First-principles data

| Crystal | Space group | System | Theory | Remark | Result |
|---|---|---|---|---|---|
| hydrogen-passivated Si(100)-2×1 surface with one hydrogen atom on each dimer atom | - | etch step (*Si)2(*SiH)Si• + BCl3(g) → (*Si)2(*SiH)SiCl + BCl2(g) (the dangling bond taking Cl from BCl3), 1.18 nm² slab model | transition-state theory on RPBE//r2SCAN+rVV10 | r2SCAN+rVV10 missed its lab check on barriers; semilocal DFT tends to lower or remove radicals' barriers | log10 of the rate of passage through the TS in s⁻¹ per free site from the gas-phase reactant at 1 Torr and 25 °C -19.4; log10 of the rate of passage through the TS in s⁻¹ per free site from the gas-phase reactant at 1 Torr and 250 °C -10.0; log10 of the rate of passage through the TS in s⁻¹ per free site from the gas-phase reactant at 1 Torr and 600 °C -4.9 |
| non-crystalline InGaZnO4 | - | reaction Zn-O + NH3 → Zn-NH2 + H-O of one molecule with one Zn-O bond, for one 1.97 Å bond taken as typical, with O (coordinated to 1 Zn and 3 In, at 92°, 115° and 139° to the bond) displaced from the attacked Zn (5-fold coordinated by O) | r2SCAN+rVV10 | this method missed its lab check on reaction energies; a learned potential made the glass; other bonds change too; the search is unsure in glasses with a metal; the attacked bond doesn't fully break | reaction Gibbs energy at 25 °C and 1 bar partial pressure of each gas 1.99 eV; reaction Gibbs energy at 400 °C and 1 bar partial pressure of each gas 2.64 eV; reaction Gibbs energy at 900 °C and 1 bar partial pressure of each gas 3.46 eV |
| Bi at the coincidence boundary between Cu (111) and hexagonal wurtzite AlN (000-1) terminated by N | - | one solute atom per 0.72 nm², with AlN strained -2.2% and -2.2% to fit a 13:9 surface-cell match at 13.9° rotation | RPBE | the same calculation in r2SCAN missed its lab check; an idealized interface, with no sites tried inside the AlN; the cell's two interfaces act on each other across the thin layer; may depend strongly on the coverage; the fracture surfaces are metastable; the conductor would break within itself first; includes a transfer of charge that parted faces wouldn't have | solute-induced change in the work of separation per solute atom in the Rice-Wang model, solute on the AlN side after fracture (negative = embrittling) -3.41 eV |
| aqueous etch step in which OH⁻ breaks the Si-O bond of the Ti-silicate cluster Si(OH)3-OTi(OH)3 | - | 3 additional explicit water molecules, 1 M etchant, associative mechanism | ωB97M-V/C-PCM//B3LYP-D4 | this method missed its lab check; the metal has fewer neighbors than in many solids, so may react far more easily than its film; the metal may hold too few waters; forms with a further bridge, which can be much lower, were left out | Gibbs energy of activation at 25 °C taken as the largest increase from the reactants or any preceding minimum 67.1 kJ/mol; log10(k_Eyring/s⁻¹) per bond at 25 °C with 1 mol/L etchant 1.0 |
| hydroxylated (-111) facet of m-HfO2 bearing 2.3 terminal and 2.3 bridging OH groups plus 2.3 adsorbed H2O per nm² | - | N atom (in C8H25N4Sn; bonded to H, 2 C and Sn) of reacted Sn(NMe2)4 (turned into C8H25N4Sn (with H from the slab, on Hf and O)), 0.76 nm⁻² coverage | PBEsol ΔSCF on r2SCAN+rVV10 geometries | its lab check passed, but had no case like this; other products may be lower | binding energy Eb of the nitrogen 1s level with respect to the vacuum level of the surface without adsorbates (calibrated to one measured line) 404.84 eV |
| Al(dmap)Cl2 adsorbed on Al/Cu-terminated θ-CuAl2(101) | - | dmap: 1-dimethylamino-2-propoxide | optB88-vdW//rev-vdW-DF2 | the same calculation in rev-vdW-DF2 missed its lab check | E_ads (negative if bound) -1.77 eV; formation energy referenced to solid Al and gaseous CH4, H2O, NH3, HCl and H2 -1.65 eV |
| Cu | Fm-3m | cleavage through a sheet of Mn on Cu sites in the (111) plane, 6.03 Mn per nm² or 1 per 3 primitive cells of the plane, neutral cell, cut between atomic planes 2.06 Å apart | r²SCAN | - | traction at a rigid opening displacement of 2.2 Å 4.00 GPa |
| hexagonal lanthanum oxide | P-3m1 | Zr at the La position, Q = 0, S = 1/2, point group ~Cs | PBEsol on HSE06 geometries | this charge is never the stable one | sum of La atomic spin populations 0.34 electrons; sum of O atomic spin populations 0.41 electrons; sum of Zr atomic spin populations 0.25 electrons |
| 4H-silicon carbide | - | Be at the C position, 4H polytype, charge +1, spin 3/2, on the quasi-cubic site of C, about C3v symmetry, nucleus: C with 4 Si at 1.87 to 1.89 Å, 3.12 Å from the atom with the most spin, mean of 6 alike | HSE06 | this charge is never the stable one | principal ¹³C hyperfine coupling constant of smallest magnitude 2.99 MHz; A(¹³C) principal value (second largest in magnitude) 3.58 MHz; A(¹³C) principal value (largest in magnitude) 10.5 MHz; core contribution to A_iso(¹³C) -2.64 MHz |
| gaseous MnCp(CO)2(NCMe)⁺ | - | doublet, cation of: (acetonitrile)dicarbonyl(cyclopentadienyl)manganese | ωB97X-D3(BJ) | - | Hirshfeld atomic charge of Mn 0.15 e; net Hirshfeld charge on the C₅H₅ ligand 0.30 e; sum of the C and O Hirshfeld charges in each carbonyl ligand 0.12 e; Hirshfeld charge on the MeCN ligand 0.32 e; Hirshfeld Nα − Nβ for the Mn atom 0.95; integrated spin density on the cyclopentadienyl moiety (Hirshfeld partitioning) 0.01 |
| monoclinic zirconia | P21/c | pair made of Ge at the Zr position and Si at the Zr position, lowest-energy structure taken separately for each charge | HSE06 | the supercell may bias an open shell's anisotropy; not checked against measurements | CTL (+1/0) referenced to the valence band edge, cell volume changed hydrostatically by -1.5% 0.846 eV; CTL (+1/0) referenced to the valence band edge, cell volume changed hydrostatically by +1.5% 0.876 eV; Fermi level above EV at which the stable charge state changes between +1 and 0, with +2% biaxial strain in the (001) plane 0.943 eV; ε(+1/0) − E_VBM under [100] uniaxial stress at -1% strain 0.879 eV; ε(+1/0) − E_VBM under [100] uniaxial stress at +1% strain 0.821 eV |
| antiferrodistortive strontium titanate | - | Pd at the Ti position, net spin moment: 0 μB for charge 0, 1 μB for charge -1 | HSE06 | depends on the cell's size; may include a distortion of the host itself | acceptor ionization energy (0/-) 2.24 eV; transition level ε(0/-) measured down from the CBM 1.12 eV |
| gaseous ZrF4(C2H4) | - | name: (ethylene)tetrafluorozirconium | binary-encounter-Bethe (BEB) theory on G0W0 levels//ωB97X-D3(BJ) | not checked against measurements | maximum of the total ionization cross section σ_ion(E) for electron collisions 13.4 Å²; electron ionization (EI) cross-section peak energy 100 eV |
| reaction Ni(tmeda)Cl2* → NiCl2* + tmeda* on Al/Ni-terminated NiAl(110) precovered with 6.1 Cl per nm² | - | 1.64 nm² cell, tmeda: tetramethylethylenediamine | r2SCAN+rVV10//rev-vdW-DF2 | the same calculation in rev-vdW-DF2 missed its lab check on clean surfaces' barriers; the barrier may be too high, as the path starts above the reactants' lowest state; the search may have missed a lower arrangement of the layer; the path may rise further; any barrier to entering the layer is left out; only an estimate, as no saddle converged; may be bound too weakly, as this method favours another spin | TS energy vs. gas-phase reactant -0.96 eV |
| T-phase (P42/nmc) Hf0.5Zr0.5O2 (101) film with 6 layers of metal ions and vacuum on both sides | - | indexed on a 3.6 × 3.6 × 5.2 Å cell, Hf and Zr in alternate planes, 1×2 cell, bare, doped with 1 Si for Hf per 90 Å² cell, dopants in the second cation layer at the face with the lower vacuum level before doping | LDA on r2SCAN+rVV10 geometries | the same calculation in r2SCAN+rVV10 missed its lab check | segregation energy E_seg with respect to the middle of the film (negative values favor segregation) 0.019 eV per Si |
| (111) face of bare silver | - | ordered monolayer of the alcohol C10H5F17O (R-OH → RO* + ½ H2, R = 1H,1H,2H,2H-perfluorodecyl), 2.78 molecules/nm², 1 per cell | rev-vdW-DF2 | - | gauche defect count of the molecular tails 0 per cell; mean number of adsorbate–substrate bonds 3 per molecule; average O–Ag bond length (molecule–surface) 2.30 Å |